Calculated properties

Compound & Symmetry & System & Theory & Remark & Result \\
\hline
dissociation of adsorbed CH$_{3}$CH(CH$_{3}$)OH into adsorbed CH$_{3}$CH(CH$_{2}$)OH and H on the Ir(111) surface precovered with 1.9 MeCp ligands per nm² & - & 1.61 nm² of surface per periodic cell & optB88-vdW//rev-vdW-DF2 & the same calculation in rev-vdW-DF2 missed its lab check on clean surfaces' barriers & activation barrier from the adsorbed reactant 0.88 eV \\
Sb$_{2}$Te$_{3}$ (antimony telluride) & R-3m & tetradymite structure, sheared along [2-1-10] on (0001), remaining stresses zero & r2SCAN+rVV10 & - & true shear stress (at 5.7% shear strain) 0.56 GPa; true shear stress (at 6.1% shear strain) 0.54 GPa; true shear stress (at 7% shear strain) 0.47 GPa \\
Si$_{2}$N$_{2}$O (disilicon dinitride oxide) & Cmc2$_{1}$ & B–F complex (B$_{\mathrm{Si}}$–F$_{\mathrm{O}}$), charge -1, spin 1/2, about C1 symmetry, nucleus: F with 1 Si at 1.69 Å, part of the defect, 1.69 Å from the atom with the most spin & HSE06 & this charge is never the stable one; in a test radical the isotropic part was over 25% off the all-electron value & principal ¹⁹F hyperfine value (smallest in size) 428 MHz; principal ¹⁹F hyperfine value (middle in size) 441 MHz; principal ¹⁹F hyperfine value (largest in size) 960 MHz; core-polarization part of the isotropic ¹⁹F hyperfine coupling -111 MHz \\
gaseous HfCpF3 & - & name: (cyclopentadienyl)trifluorohafnium & binary-encounter-Bethe (BEB) theory on G0W0 levels//ωB97X-D3(BJ) & not checked against measurements & total electron-impact ionization cross section at 70 eV 17.6 Å²; total electron-impact ionization cross section at 100 eV 17.9 Å²; total electron-impact ionization cross section at 200 eV 15.1 Å²; total electron-impact ionization cross section at 500 eV 9.35 Å²; total electron-impact ionization cross section at 1000 eV 5.80 Å² \\
stibnite Sb2S3 & Pnma & interstitial O, in the growth that favours it most, with chemical potentials relative to the elements of -1.96 eV for O & r2SCAN+rVV10 with HSE06 band edges & a lower state may be missing; not checked against measurements & formation energy with Fermi level at valence band top (charge +4) -0.81 eV; formation energy with Fermi level at valence band top (charge +3) 0.00 eV; formation energy with Fermi level at valence band top (charge +2) 0.33 eV; formation energy with Fermi level at valence band top (charge +1) 1.28 eV; formation energy with Fermi level at valence band top (charge 0) 1.29 eV; formation energy with Fermi level at valence band top (charge -1) 2.59 eV \\
amorphous oxide of Ga and Zn in the atomic ratio 5:1 & - & O atom (bonded to 2 Ga; to 3 Ga without the defect; 2.68 Å from the defect) at an O vacancy holding one H (charge +1; as H on metal; the missing O was bonded to 3 Ga; nearest metals Ga at 1.8 Å, Ga at 2.3 Å, Ga at 3.1 Å, Zn at 3.1 Å and Ga at 3.5 Å) & LAK on r2SCAN geometries & such values missed their lab check; a learned potential made the glass & quadrupole coupling C_Q of ¹⁷O 5.54 MHz \\
polar orthorhombic hafnium oxide & Pca2$_{1}$ & C–H complex (C$_{\mathrm{O}}$–H$_{\mathrm{i}}$), charge 0, spin 1/2, on the O site with 3 Hf at a mean 2.10 Å, about C1 symmetry, nucleus: Hf with 6 O at 2.04 to 2.22 Å, 1 C at 2.29 Å and 1 H at 2.47 Å, 2.29 Å from the atom with the most spin & PBEsol on HSE06 geometries & this charge is never the stable one; the electron may be partly the host's own; the isotropic part lacks core polarization & isotropic ¹⁷⁷Hf hyperfine coupling a 97.3 MHz; axial ¹⁷⁷Hf hyperfine coupling b (A∥ = a + 2b) 14.2 MHz \\
cubic Dy2O3 & - & Cu on Dy's site, on the 8a site with 6 O neighbours at a mean 2.28 Å & HSE06 & - & distance from the Cu atom to its nearest neighbour, O (charge +2) 1.91 Å; displacement of the Cu atom from the lattice site (charge +2) 0.00 Å; distance from the Cu atom to its nearest neighbour, O (charge +1) 1.98 Å; displacement of the Cu atom from the lattice site (charge +1) 0.17 Å; distance from the Cu atom to its nearest neighbour, O (charge 0) 2.09 Å; displacement of the Cu atom from the lattice site (charge 0) 0.00 Å \\